Computed values

crystal & space group & case & functional & remark & result \\
\hline
MgO & Fm-3m & B on Mg's site next to Ti on Mg's site, charge +2, spin 1/2, about C1 symmetry, nucleus: O with 1 Ti at 1.97 Å and 4 Mg at 2.03 to 2.12 Å, 1.97 Å from the atom with the most spin & PBEsol on HSE06 geometries & - & ¹⁷O Fermi contact term 2.92 MHz; anisotropic part b of the ¹⁷O hyperfine interaction (A∥ = a_iso + 2b) -0.98 MHz; C_Q(¹⁷O) 0.96 MHz; spin density integrated over the atom's Voronoi cell 0.001 electrons \\
clean NiSi(010) slab (Miller indices referred to the Pnma cell with b shortest) & - & N atom (in C8H24N4Ta; bonded to 2 C and Ta, and to Si of the surface) of reacted Ta(NMe2)5 (split into C8H24N4Ta (on Ni and Si) and C2H6N (on Ni and Si)), adsorption density 0.44 nm⁻² & r²SCAN on r²SCAN+rVV10 geometries & the thin slab distorts; the surface is metastable, as it has a lower form; other products may be lower & Q_Bader of N (ground state) -1.47 e; atoms-in-molecules (AIM) charge on N with the core vacancy present and its charge counted -1.31 e; Bader electrons gained by the adsorbate upon core-hole creation (overestimates the charge transfer) 0.60 \\